Computed values

gas-phase ion-pair formation e⁻ + NbCl4(OSiMe3) → NbCl4⁻ + OSiMe3⁺ (rearranged) + e⁻ by ωB97M-V//ωB97X-D3(BJ) (remark: not checked against measurements) → thermochemical onset at 0 K 7.22 eV
amorphous Ga-Zn oxide (Ga:Zn = 1:2), Zn atom (bonded to 4 O; 3.92 Å from the defect) at an O vacancy holding one H (charge -1; as H on metal; the missing O was bonded to 4 Zn; nearest metals Zn at 1.7 Å, Zn at 2.0 Å, Zn at 2.3 Å, Zn at 2.7 Å and Zn at 3.3 Å) by DFT (r2SCAN) (remark: not checked against measurements; a learned potential made the glass; it may ionize in a larger cell; metals trap two of the electrons, and in HSE06 such forms are almost never as stable as charge +1; includes a lasting rearrangement of the glass; without the cell's charged background, about 0.2 eV higher per unit of positive charge; with the core hole its sign may differ) → initial-state contribution to the Zn 1s binding energy shift from the average over Zn atoms in the defect-free film -0.17 eV, Zn 1s binding energy shift in the initial-state approximation, relative to the same atom without the defect -0.14 eV
hydroxylated wurtzite ZnO(10-10) (OH_t 3.0 nm⁻², OH_br 3.0 nm⁻², H2O 3.0 nm⁻²), C atom (in C2H5S; bonded to 3 H and C) of reacted EtSH (split into C2H5S (on Zn) and H2O (with OH from the slab, with no bond to the surface)), coverage 0.75 per nm² by HSE06 ΔSCF on r2SCAN+rVV10 geometries (remark: not checked against measurements; other products may be lower) → C 1s core-level shift (CLS) with respect to carbon bonded to 3 H and one C in the free ethanethiol molecule -1.60 eV
Al4Sb3As (space group P-43m), Ge on Sb's site, an ordered alloy by hybrid DFT (HSE06) (remark: not checked against measurements) → highest stable defect charge state 0.00 e, lowest stable charge state -1 e
MgZn7Se8 (space group F-43m), Sn on Zn's site, an ordered alloy, on the 4b site with 4 Se neighbours at a mean 2.47 Å, in the growth that favours it most, with chemical potentials relative to the elements of 0 eV for Sn and -0.79 eV for Zn by r2SCAN with HSE06 band edges (remark: not checked against measurements) → formation energy E_f of the defect with charge +2 for a Fermi level at the top of the valence band -1.18 eV, formation energy E_f of the defect with charge +1 for a Fermi level at the top of the valence band -0.09 eV, formation energy E_f of the defect with charge 0 for a Fermi level at the top of the valence band 1.43 eV, E_form (E_F at midgap) 1.16 eV
Ge(111):H with a single H on every topmost Ge atom, C atom (in C6H18HfN3; bonded to 3 H and N; one of 6 alike) of the adsorbed product of the step Ge-H* + Hf(NMe2)4 → Ge-Hf(NMe2)3* + HNMe2, coverage 0.80 per nm² by r2SCAN ΔSCF on r2SCAN+rVV10 geometries (remark: not checked against measurements; the product may have lower forms) → C 1s CLS referenced to C bonded to 3 H and N in free Hf(NMe2)4, average of 8 like atoms -0.12 eV, initial-state C 1s binding energy shift vs. C bonded to 3 H and N in gas-phase Hf(NMe2)4, mean of 8 such atoms 1.00 eV, ΔBE_final(C 1s) vs. gas-phase TDMAHf, C with 3 H and N neighbours, mean over 8 such atoms -1.12 eV
amorphous Ga-Zn oxide (Ga:Zn = 1:5), Zn atom (neighbours O at 1.93, 1.95 and 1.97 Å; H at 1.69 Å; nearest metal Zn at 2.63 Å; 1.69 Å from the defect) at interstitial H (charge -1; as H on metal; nearest metals Zn at 1.7 Å, Zn at 2.0 Å, Zn at 2.4 Å, Zn at 2.5 Å and Zn at 2.9 Å) by r2SCAN ΔSCF (remark: not checked against measurements; a learned potential made the glass; usually not the lowest form at this charge; without the cell's charged background, about 0.2 eV higher per unit of positive charge) → Zn 2p core-level binding energy shift relative to the Zn average in the defect-free film -0.17 eV
SiO2/Si(001) interface, Si dangling bond (backed by three Si, a centre of the Pb family) (charge -1; 0.8 Å into the Si from the interface; nearest its centre are Si at 0.0 Å, Si at 2.3 Å and Si at 2.4 Å) in a stack by PBEsol on HSE06 geometries (remark: atoms' shifts narrowly missed their lab check; one small model of the interface) → defect-induced O 1s BE shift in the initial-state approximation (one atom, 4.1 Å from the defect center) -0.32 eV, defect-induced Si 2p BE shift in the initial-state approximation (one atom, 4.1 Å from the defect center) -0.41 eV
rutile (TiO2), Fe substituting for Ti, net spin 3 μB at charge +1 and 4 μB at charge 0 by HISS (remark: one charge is never the lowest (negative U); the spin is unsure; depends on the cell's size; the host also self-traps holes; from an extrapolated curve; such barriers missed their lab check, and real ones can be far lower) → non-radiative hole-capture barrier by Marcus theory, starting from charge state 0 0.12 eV
Al2Pt (space group Fm-3m), Y diffusion by exchange with a vacancy, on Al's site, paired with a vacancy of Al by PBEsol on r2SCAN geometries (remark: the same calculation in r2SCAN missed its lab check; may not be converged with the cell's size) → activation energy of diffusion at a fixed vacancy concentration 0.37 eV
Si-I, Sn substitutional paired with the Co interstitial, charge +1, spin 1, about C2v symmetry, nucleus: Si with 4 Si at 2.35 to 2.36 Å, 4.48 Å from the atom with the most spin, mean of 2 alike by r2SCAN on HSE06 geometries (remark: the isotropic part lacks core polarization) → ²⁹Si a_iso -3.94 MHz, anisotropic ²⁹Si hyperfine constant b (A∥ = a + 2b) -0.62 MHz
gas-phase reaction Hf(CH3O)3Cp + Si(NH2)4 → Hf(CH3O)3(NH2) + Si(NH2)3(cyclo[CHCHCHCHCH]), second reactant: a molecular model of an amino group; surface modeled: silicon nitride by transition-state theory with Eckart tunneling on ωB97M-V//ωB97X-D3(BJ) (remark: not checked against measurements; another of the model's groups binds in the highest saddle, which may lie too low) → log10 per-collision reaction probability (HPL, 300 °C) -15.3
MgF2(110), reaction Mg(SCH3)* + F* + CH3SH(g) → Mg(SCH3)2* + HF(g) at a top Mg atom (originally bonded to 5 F), 1.58 nm² cell by r2SCAN+rVV10 (remark: not checked against measurements; a state may be metastable) → reaction energy for uptake of the ligand 1.47 eV
β-Si3N4 (0001) surface without adsorbates, C atom (bonded to H and 2 C) of intact adsorbed Pt(MeCp)Me3, coverage 0.67 per nm² by r2SCAN on r2SCAN+rVV10 geometries (remark: the surface is metastable, as it has a lower form; partly dissociated, with a bond stretched by over 18%; at best metastable, as a reacted form is lower) → ground-state Bader charge of C -0.06 e, Bader charge on C in the core-hole state, including the charge of the hole -1.21 e, Bader electron gain ΔN of the adsorbate in response to core ionization (overestimates the transferred charge) 0.19
GaSb (space group F-43m), in compression along [100], other stresses relaxed by RPBE → true stress in compression at 0.8% strain 0.44 GPa, true stress in compression at 2% strain 1.03 GPa, true stress in compression at 4% strain 1.99 GPa, true stress in compression at 6% strain 2.86 GPa, true stress in compression at 8% strain 3.63 GPa, true stress in compression at 10% strain 4.28 GPa
Mn_6 cluster on the clean Ta-terminated θ-TaN(0001) surface, lowest form found, unreacted with the surface by r2SCAN+rVV10 (remark: this method missed its lab check; a larger cell may hold a lower, longer shape; the program warned about an electronic state; the slab's magnetism may be an artefact; a cluster changed between flat and heaped in this method; its magnetic state differs between methods) → energy gain per atom on clustering of isolated adatoms (positive if clustering is favourable) 0.07 eV, E_detach (one atom to an isolated adatom) 0.46 eV, cohesive energy per atom of the adsorbed cluster, including its bonding to the surface, vs. free atoms (positive = bound) 3.67 eV, E_4 + E_2 − E_N (adsorbed clusters, N the total number of atoms) 0.92 eV, E_3 + E_3 − E_N (adsorbed clusters, N the total number of atoms) 0.17 eV
the aqueous conversion of [AsO2(H3SiO4)2]⁻ (tetrahedral, singlet, ligand bound by 2 O, protonated at O ×6) to [AsO(H3SiO4)2(OH)2]⁻ (trigonal bipyramidal, singlet, ligand bound by 2 O, protonated at O ×6), balanced by liquid water; ligand, in any protonation state: silicate by r2SCAN-D4/SMD//B3LYP-D4 with no outer waters (remark: not checked against measurements) → change in standard Gibbs free energy at 25 °C 22.7 kJ/mol
the aqueous cleavage of the Sn-N bond of SnF3-NHSn(OH)3 (a cluster model of the oxidised surface of a nitride of Sn) by acid hydrolysis with H3O⁺, 3 further explicit waters, etchant at 1 mol/L, hydrolysis by PBE0-D3(BJ)/SMD//B3LYP-D4 (remark: this method missed its lab check; the change with temperature is unreliable; the metal has fewer neighbors than in many solids, so may react far more easily than its film; the metal may hold too few waters; ωB97M-V's barriers on metals are below measured ones; forms with a further bridge, which can be much lower, were left out) → log10(k_Eyring/s⁻¹) per bond at 80 °C with 1 mol/L etchant -0.3, log10(k_Eyring/s⁻¹) per bond at 160 °C with 1 mol/L etchant 2.2
ScAl7N8 (space group Cm), interstitial Mn, an ordered alloy by DFT (r2SCAN) → nearest-neighbour distance d_NN of Mn (neighbour: N), charge +4 1.80 Å, nearest-neighbour distance d_NN of Mn (neighbour: N), charge +3 1.85 Å, nearest-neighbour distance d_NN of Mn (neighbour: N), charge +2 1.98 Å, nearest-neighbour distance d_NN of Mn (neighbour: N), charge +1 2.03 Å, nearest-neighbour distance d_NN of Mn (neighbour: N), charge -1 1.91 Å
H interstitial in amorphous In-Ga-Sn-Zn-O with atomic ratio In:Ga:Sn:Zn = 2:1:1:2, charge -1, with H bonded to In at 1.75 Å, and 2.54 Å from the nearest O by DFT (r2SCAN) (remark: a learned potential made the glass; this method's wavenumbers just missed their lab check) → ω_max of H (harmonic) 1672 cm^-1
monoclinic HfO2 (space group P21/c), Sc on Hf's site next to a vacancy of O, on the O site with 4 Hf neighbours at a mean 2.20 Å, net spin 1 μB at charge 0 and 0 μB at charge -1, in a metastable form at charge 0 by DD-r2SCAN (remark: such values missed their lab check) → spectral width of the emission at T = 0 K (e⁻ capture, initial q = 0) 0.49 eV
CH3CH(CH3)NC(C)NCH(CH3)CH3 adsorbed on Co/Si-terminated CoSi2(110) by rev-vdW-DF2 → net Bader charge of the adsorbate -2.46 e, ΔΦ (after minus before adsorption) at one adsorbate per 1.62 nm² -0.76 eV, ω_max of the adsorbate (harmonic) 3025 cm^-1
bilayer of α-In2Se3-type In2Te3 (fourfold side down) in AbBcA BaAcB stacking, sites lettered from the bottom, anions in capitals by optB86b-vdW (remark: not checked against measurements; rough, as the gap is nearly or fully closed; a layer's own planes slip at some shifts, so it may keep its form only by symmetry) → Δφ (electrostatic potential in vacuum, above minus below) -1393.5 mV, interlayer shear mode (SM) frequency for rigid layers 11.4 cm^-1, interlayer breathing mode of rigid layers 18.8 cm^-1
reaction Al(CH3CH(CH2)CH3)3* → Al(CH3CH(CH2)CH3)2* + CH3CH(CH2)CH3* on Al-terminated RuAl(100) precovered with 6.2 CO per nm², 1.61 nm² cell by rev-vdW-DF2 (remark: this method missed its lab check on clean surfaces' barriers; the layer rearranges into a higher form than its reference, and a lower one may exist; an adsorbed state may be short-lived; the barrier may be far too high, as the path may not begin at the reactant's lowest pose; only an estimate, as no saddle converged) → activation energy from the adsorbed reactant 1.13 eV